Simulation summary

With AM05, we obtain for La2Ti2HfZrPt4 (C222, orthorhombic) a volume of 21.4 A^3/atom.

Calculations on ErScP2O8 (I-4m2, tetragonal) with DFT-PBEsol yield a volume of 11.1 A^3/atom.

With DFT-HSE06, we obtain for Y2BiN2 (I4/mmm) a volume of 22.7 A^3/atom.

With DFT-r2SCAN, we obtain for CsCl-type TiAu (at 7.5 GPa) (remark: doubtful) a net magnetic moment μ of 0.54 μB per atom.

Calculations on HfCo4Ge6 (I-42m, tetragonal) (+1% uniaxial strain along [110], other dimensions held) with vdW-DF2 yield an average DOS within approximately ±0.4 eV of the Fermi level of 0.530 states/eV per atom.

With DFT-HSE06, we obtain for MgBi2O4 (C2/m, monoclinic) (on the lattice of CdBi2O4) a calculated direct gap Eg,dir of 3.197 eV and a directionally averaged hole effective mass (harmonic mean) of 1.262 m0.

With optB88-vdW, we obtain for RuRhNi2Cu8 (I4/mmm, tetragonal) (remark: doubtful) a net magnetic moment μ of 0.05 μB per atom.

With DFT-HSE06, we obtain for NaLi2CrF6 (R-3, rhombohedral) (on the lattice of NaLi2MoF6) a calculated electronic band gap of 5.95 eV.

With DFT-PBEsol, we obtain for BaIn (Cmcm, orthorhombic) an average DOS within approximately ±0.4 eV of the Fermi level of 0.798 states/eV per atom and an E − E(P-1) of 37.04 meV/atom.

Calculations on Ti2CoRuSi2 (R3m) with DFT-HSE06 yield an average DOS within approximately ±0.2 eV of the Fermi level of 0.465 states/eV per atom.

With r2SCAN+D3(BJ), we obtain for Cu3VO4 (P-3m1, trigonal) (remark: doubtful) a directionally averaged hole effective mass (harmonic mean) of 3.021 m0.

With CHGNet 0.3.0+D3(BJ) (machine-learned potential), we obtain for ordered SnS1.5Se0.5 (C2/m, monoclinic) (+1% biaxial strain in the (001) plane) an energy relative to the unstrained structure of 0.637 meV/atom and a mean in-plane stress σ∥ (positive = tensile) of 0.419 GPa.

With PET-OMAD-S (machine-learned potential), we obtain for V3Ag (Pm-3m, cubic) (remark: without LO-TO splitting) an ω_max(Γ) of 279 cm^-1.

Calculations on SrCoMgGa2 (P4/mmm, tetragonal) with MACE-MPA-0 (machine-learned potential) yield a bulk modulus B of 55 GPa.

Calculations on KBaP (F-43m, cubic) (-1.2% biaxial strain in the (110) plane) with rSCAN yield an effective mass of electrons of 0.27 m0.

With DFT-PBEsol, we obtain for Sr2Fe3O5 (Cmmm, orthorhombic) a net magnetic moment μ of 0.90 μB per atom.